SrMn(PO4)2 [P-3], at 300 K / r²SCAN+U / lattice thermal conductivity within one 100 nm grain (a) 3.0 W/(m K) / lattice thermal conductivity within one 100 nm grain (b) 3.0 W/(m K) / lattice thermal conductivity within one 100 nm grain (c) 1.5 W/(m K)
Y2GeO4(CO3) [P-1], at 600 K / r²SCAN / lattice thermal conductivity within one 100 nm grain (a) 2.0 W/(m K) / lattice thermal conductivity within one 100 nm grain (b) 1.7 W/(m K) / lattice thermal conductivity within one 100 nm grain (c) 1.7 W/(m K)
monoclinic ZnSiP [Cm], T/K = 600 / r²SCAN+rVV10 / lattice thermal conductivity within one 100 nm grain (a) 5.2 W/(m K) / lattice thermal conductivity within one 100 nm grain (b) 6.6 W/(m K) / lattice thermal conductivity within one 100 nm grain (c) 1.2 W/(m K)
tetragonal Ti2Ca2BaH14 [I4/mmm], T/K = 300 / r²SCAN / lattice thermal conductivity within one 100 nm grain (a) 4.7 W/(m K) / lattice thermal conductivity within one 100 nm grain (b) 4.7 W/(m K) / lattice thermal conductivity within one 100 nm grain (c) 4.5 W/(m K)
rhombohedral CdHgTeSe [R3m], T/K = 300 / r²SCAN+rVV10 / lattice thermal conductivity within one 100 nm grain (a) 0.84 W/(m K) / lattice thermal conductivity within one 100 nm grain (b) 0.84 W/(m K) / lattice thermal conductivity within one 100 nm grain (c) 0.50 W/(m K)
hexagonal Sn3Sr2O8 [P63mc], T/K = 300 / r²SCAN / lattice thermal conductivity within one 100 nm grain (a) 3.6 W/(m K) / lattice thermal conductivity within one 100 nm grain (b) 3.6 W/(m K) / lattice thermal conductivity within one 100 nm grain (c) 2.5 W/(m K)
triclinic GaInZnSe3S [P1], T/K = 300 / r²SCAN+rVV10 / lattice thermal conductivity within one 100 nm grain (a) 2.9 W/(m K) / lattice thermal conductivity within one 100 nm grain (b) 3.0 W/(m K) / lattice thermal conductivity within one 100 nm grain (c) 3.8 W/(m K)
CoFeGe2O6 [C2/c], at 600 K / r²SCAN+U / lattice thermal conductivity within one 100 nm grain (a) 2.9 W/(m K) / lattice thermal conductivity within one 100 nm grain (b) 2.6 W/(m K) / lattice thermal conductivity within one 100 nm grain (c) 4.0 W/(m K)
ZnCr5S8 [I-4m2], at 600 K / r²SCAN / lattice thermal conductivity within one 100 nm grain (a) 3.6 W/(m K) / lattice thermal conductivity within one 100 nm grain (b) 3.6 W/(m K) / lattice thermal conductivity within one 100 nm grain (c) 3.2 W/(m K)
rhombohedral zinc monoselenide [R3m], T/K = 300 / r²SCAN / lattice thermal conductivity within one 100 nm grain (a) 7.5 W/(m K) / lattice thermal conductivity within one 100 nm grain (b) 7.5 W/(m K) / lattice thermal conductivity within one 100 nm grain (c) 6.8 W/(m K)
tetragonal MnNaSb [P4/nmm], T/K = 300 / r²SCAN / lattice thermal conductivity within one 100 nm grain (a) 2.8 W/(m K) / lattice thermal conductivity within one 100 nm grain (b) 2.8 W/(m K) / lattice thermal conductivity within one 100 nm grain (c) 1.1 W/(m K)
trigonal BiBaSbO6 [P-31c], T/K = 600 / r²SCAN / lattice thermal conductivity within one 100 nm grain (a) 2.5 W/(m K) / lattice thermal conductivity within one 100 nm grain (b) 2.5 W/(m K) / lattice thermal conductivity within one 100 nm grain (c) 1.2 W/(m K)